Relaxed structures from a DFT study of B2H6 adsorbed on bare θ-TaN(0001), ending in Ta

They can include metastable forms and reference structures, such as a clean host or a free molecule. Learned potentials proposed many of the starting structures, and made any amorphous part.

A slab (B2H6N36Ta48), relaxed in RPBE with the first 36 atoms held:
92
Lattice="10.2676 0 0 -5.1338 8.892 0 0 0 30.348" pbc="T T F"
Ta 0 0 5.058
Ta 5.134 0 5.058
Ta 2.566 1.482 5.058
Ta 7.7 1.482 5.058
Ta 0 2.964 5.058
Ta 5.134 2.964 5.058
Ta -2.566 4.446 5.058
Ta 2.566 4.446 5.058
Ta 0 5.928 5.058
Ta 5.134 5.928 5.058
Ta -2.566 7.41 5.058
Ta 2.566 7.41 5.058
N 3.422 0 6.515
N 8.556 0 6.515
N 0.856 1.482 6.515
N 5.99 1.482 6.515
N -1.712 2.964 6.515
N 3.422 2.964 6.515
N 0.856 4.446 6.515
N 5.99 4.446 6.515
N -1.712 5.928 6.515
N 3.422 5.928 6.515
N -4.278 7.41 6.515
N 0.856 7.41 6.515
Ta 0 0 7.971
Ta 5.134 0 7.971
Ta 2.566 1.482 7.971
Ta 7.7 1.482 7.971
Ta 0 2.964 7.971
Ta 5.134 2.964 7.971
Ta -2.566 4.446 7.971
Ta 2.566 4.446 7.971
Ta 0 5.928 7.971
Ta 5.134 5.928 7.971
Ta -2.566 7.41 7.971
Ta 2.566 7.41 7.971
N 3.42 0.001 9.435
N 0.858 1.48 9.435
N 5.989 1.48 9.43
N -1.712 2.963 9.429
N 3.421 2.963 9.436
N 0.857 4.447 9.434
N 5.988 4.445 9.431
N -1.712 5.929 9.432
N 3.421 5.926 9.434
N -4.28 7.412 9.434
N 0.854 7.409 9.434
N 3.426 8.889 9.433
Ta 0.002 0 10.9
Ta 5.132 -0.001 10.891
Ta 2.569 1.482 10.9
Ta 7.704 1.478 10.887
Ta -0.001 2.966 10.884
Ta 5.134 2.962 10.889
Ta -2.568 4.448 10.886
Ta 2.567 4.448 10.9
Ta -0.001 5.927 10.895
Ta 5.132 5.929 10.891
Ta -2.571 7.414 10.894
Ta 2.568 7.407 10.892
N 3.418 0.001 12.336
N 0.863 1.476 12.345
N 6 1.467 12.314
N 3.424 2.973 12.335
N 8.529 2.965 12.302
N 0.865 4.447 12.336
N 5.992 4.451 12.316
N -1.718 5.931 12.325
N 3.428 5.938 12.332
N 0.854 7.403 12.326
N 5.983 7.408 12.331
N 3.422 8.885 12.328
Ta 7.657 1.44 13.782
Ta 2.581 1.476 13.836
Ta -0.031 2.954 13.762
Ta 5.18 2.968 13.78
Ta 2.582 4.457 13.824
Ta 7.679 4.461 13.79
Ta -0.006 5.943 13.812
Ta 5.151 5.93 13.798
Ta -2.574 7.366 13.79
Ta 2.561 7.404 13.799
Ta 0.031 8.872 13.793
Ta 10.26 0.001 13.855
H 3.554 2.905 14.892
H 8.519 2.951 14.868
H -1.678 8.857 14.887
B 0.863 1.603 15.453
B 1.243 3.366 15.475
H 2.053 1.426 15.863
H 0.125 0.745 15.983
H 1.987 3.867 16.293
